DFT results

NdTeCl, (001)-oriented film, slab thickness of about 8 Å
functional: PBEsol
CBM depth below vacuum: 5.43 eV

MgSiPAs, (010)-oriented film, film thickness ca. 8 Å, Miller indices {110} referred to the underlying tetragonal lattice
functional: PBEsol
CBM depth below vacuum: 4.34 eV

wurtzite BP, (10-10) facet, 13.8 Å slab
functional: LDA
CBM depth below vacuum: 4.71 eV

Ac2S2Te (P-3m1), (11-20) facet, 7.3 Å slab
functional: HSE06
CBM depth below vacuum: 2.22 eV

β-LaS2, (100) facet, 4.0 Å slab
functional: HISS
CBM depth below vacuum: 2.74 eV

Cs4IrO4 (C2/m), (010) facet, 6.7 Å slab
functional: HSE06
CBM depth below vacuum: 0.66 eV

NaAlP2Se6, sheet
functional: r²SCAN
CBM depth below vacuum: 3.83 eV

ScSb5Se6Te3 (Cm), freestanding sheet, 2 monolayers
functional: rVV10
remark: doubtful
CBM depth below vacuum: 4.14 eV

MgPb2Sn2Se5 (Imm2), (010) facet, 12.0 Å slab
functional: BLYP
CBM depth below vacuum: 3.20 eV

In2AlAs2Sb (Cm), (010) surface, 8.6 Å film
functional: PBEsol
CBM depth below vacuum: 3.95 eV

CdGa4Bi4S (R3m), (010) facet, 8.9 Å slab
functional: HISS
CBM depth below vacuum: 3.65 eV

Cs2SnCl3Br (I4mm), (100) facet, 8.2 Å slab
functional: PBEsol
CBM depth below vacuum: 2.60 eV

CsGeSbBr6 (P312), (11-20) facet, 10.8 Å slab
functional: MGGAC
CBM depth below vacuum: 3.79 eV

UBi2O6 (P-3m1), (11-20) facet, 3.9 Å slab
functional: HSEsol
CBM depth below vacuum: 3.15 eV

PbSbO2I, (110) film, about 11 Å thick (on the ordered crystal's own axes)
functional: r²SCAN
CBM depth below vacuum: 3.39 eV

CrGaSe3 (Cmc2_1), freestanding sheet, 1-layer slab
functional: r2SCAN+rVV10
CBM depth below vacuum: 4.95 eV

LaTaN2O (Pmc21), (110) surface, 9.9 Å film
functional: rev-vdW-DF2
CBM depth below vacuum: 3.90 eV

RbHgBr3 (C2/m), (001) facet, 20.4 Å slab
functional: HSE06
CBM depth below vacuum: 3.55 eV

BaCaFeN2 (C2/m), (010) facet, 4.9 Å slab
functional: r²SCAN
remark: not the ground state
CBM depth below vacuum: 2.57 eV

Rb2LiVS4 (Fddd), (010) surface, 16.3 Å film
functional: HISS
CBM depth below vacuum: 3.44 eV

SnTeS4, Ta(Sn) in a sheet, 1 out of 12
functional: r2SCAN+rVV10
CBM depth below vacuum: 5.30 eV

Ba2TiSe4 (I4/mmm), (100) facet, 7.4 Å slab
functional: r²SCAN
remark: doubtful: the cell's symmetry or starting geometry may have kept it from a lower structure
CBM depth below vacuum: 4.15 eV

BaCdBiF, (100)-oriented film, thickness ≈ 9 Å, indices referred to the ordered cell, Sb substituted for the outermost Bi
functional: PBEsol
CBM depth below vacuum: 2.34 eV

Sr3In2P4 (Pnnm), (001) surface, 4.3 Å film
functional: PBEsol
CBM depth below vacuum: 2.85 eV

Fe2Nb2O7 (C2/m), (010) surface, 8.1 Å film
functional: HSE06
remark: doubtful: this k-mesh is coarse for a metal
CBM depth below vacuum: 3.31 eV

HgTeCl (P-1), freestanding sheet, 1-layer slab
functional: LDA
CBM depth below vacuum: 4.34 eV

KAsF6 (C2/m), (010) facet, 3.8 Å slab
functional: HSE06
CBM depth below vacuum: 2.38 eV

Sc2MoO6 (P4_2/mnm), (001) facet, 18.5 Å slab
functional: r2SCAN+D3(BJ)-ATM
CBM depth below vacuum: 2.54 eV

Li2YO6I (R-3), (11-20) facet, 10.3 Å slab
functional: PBEsol
CBM depth below vacuum: 5.37 eV

WMo4S4Se6, sheet
functional: HSE06
remark: doubtful
CBM depth below vacuum: 4.08 eV

MgSb2F8, neutral F vacancy (site 1 of 3) in a sheet, 33-atom cell
functional: HSE06
remark: doubtful
CBM depth below vacuum: 2.45 eV

YCuOSe (P4/nmm), (100) facet, 9.6 Å slab
functional: r²SCAN
CBM depth below vacuum: 2.51 eV